Computed values

When the S + Sn system (two neutral atoms in free space) (most stable electronic state found within the spin-unrestricted approach) is calculated with scalar-relativistic r2SCAN, the net number of unpaired spins (0.6 Å apart) is 0.00, the net number of unpaired spins (0.7 Å apart) is 0.00, the net number of unpaired spins (0.8 Å apart) is 0.00, the net number of unpaired spins (0.9 Å apart) is 0.00, the net number of unpaired spins (1 Å apart) is 0.00 and the net number of unpaired spins (1.1 Å apart) is 0.00.
We ran scalar-relativistic MP2 on an isolated pair of neutral V and Zr atoms (lowest electronic state found, spin-unrestricted) (remark: less sure, as one determinant describes the pair poorly; unlike r2SCAN's) and found that its net number of unpaired spins (1.5 Å apart) is 3.
When the Ga + Sn system (two neutral atoms in free space) (most stable electronic state found within the spin-unrestricted approach) is calculated with scalar-relativistic r2SCAN, the net number of unpaired spins (1.4 Å apart) is 1, the net number of unpaired spins (1.5 Å apart) is 1, the net number of unpaired spins (1.6 Å apart) is 1, the net number of unpaired spins (1.8 Å apart) is 1, the net number of unpaired spins (2 Å apart) is 1 and the net number of unpaired spins (2.2 Å apart) is 3.
We ran scalar-relativistic r2SCAN on the Co + In system (two neutral atoms in free space) (most stable electronic state found within the spin-unrestricted approach) and found that its net number of unpaired spins (1.6 Å apart) is 2, its net number of unpaired spins (2 Å apart) is 2 and its net number of unpaired spins (2.2 Å apart) is 2.
When the Si + Os system (two neutral atoms in free space) (most stable electronic state found within the spin-unrestricted approach) is calculated with scalar-relativistic CCSD(T) (remark: unlike r2SCAN's), the net number of unpaired spins (0.6 Å apart) is 0.00.
We ran scalar-relativistic r2SCAN on an isolated pair of neutral V and Ag atoms (lowest electronic state found, spin-unrestricted) and found that its net number of unpaired spins (2 Å apart) is 4, its net number of unpaired spins (2.2 Å apart) is 4 and its net number of unpaired spins (2.4 Å apart) is 4.
We ran scalar-relativistic r2SCAN on the Cd + Lu system (two neutral atoms in free space) (most stable electronic state found within the spin-unrestricted approach) and found that its net number of unpaired spins (0.9 Å apart) is 3, its net number of unpaired spins (1 Å apart) is 3, its net number of unpaired spins (1.1 Å apart) is 3, its net number of unpaired spins (1.2 Å apart) is 3, its net number of unpaired spins (1.3 Å apart) is 3 and its net number of unpaired spins (1.4 Å apart) is 3.
When the Y + Cd system (two neutral atoms in free space) (most stable electronic state found within the spin-unrestricted approach) is calculated with scalar-relativistic CCSD(T) (remark: less sure, as one determinant describes the pair poorly; unlike r2SCAN's), the net number of unpaired spins (2.4 Å apart) is 1.